Simulation summary

clean molybdenum (110) surface, full inhibitor layer of (dimethylamino)dimethyl(octyl)silane (bound by SiMe2(nOct)(NMe2) → SiC12H28N* + ½ H2), 1.54 nm² cell, 2.6 molecules per nm² | r²SCAN+rVV10 | diameter of the widest opening once the most weakly held molecule is removed 1.0 Å | fraction of the surface covered by the molecules' van der Waals spheres 1 | diameter of the widest opening 0.0 Å | mean height of the molecules' top atoms above the surface 10.4 Å